L10 VRh, uniaxial strain ∥ [100]: -1% by PBEsol+DMFT → highest long-lived on-site d-electron moment in the paramagnetic (PM) phase 0.369 Bohr magnetons, largest instantaneous d-electron local moment 1.915 Bohr magnetons, mass enhancement m*/m 1.359
MnFePt4Ga2 (P4/mmm) by PBEsol+DMFT → highest long-lived on-site d-electron moment in the paramagnetic (PM) phase 3.819 Bohr magnetons, largest instantaneous d-electron local moment 3.931 Bohr magnetons
CrAu2Ni (I-4m2), at the lattice parameters of CrPt2Ni by PBEsol+DMFT → highest long-lived on-site d-electron moment in the paramagnetic (PM) phase 3.806 Bohr magnetons, largest instantaneous d-electron local moment 3.981 Bohr magnetons
SrCuCl4 (I4/mcm) by PBEsol+DMFT (remark: doubtful: the run may have ended in a false, metastable or unconverged electronic or spin state) → highest long-lived on-site d-electron moment in the paramagnetic (PM) phase 0.904 Bohr magnetons, largest instantaneous d-electron local moment 0.955 Bohr magnetons